{"compound": "PbSnO4", "space_group": "#60", "method": "DFT (r2SCAN)", "formation energy [eV per atom]": -1.4}
{"compound": "GaSb5", "space_group": "#160", "system": "spin polarization neglected", "method": "r²SCAN+rVV10", "formation energy [eV per atom]": 0.0}
{"compound": "Hf3W4C7", "space_group": "P63/mmc", "method": "DFT (r2SCAN)", "formation energy [eV per atom]": -0.5}
{"compound": "LiZn2Ta2F15", "space_group": "#167", "method": "DFT (r2SCAN)", "formation energy [eV per atom]": -3.2}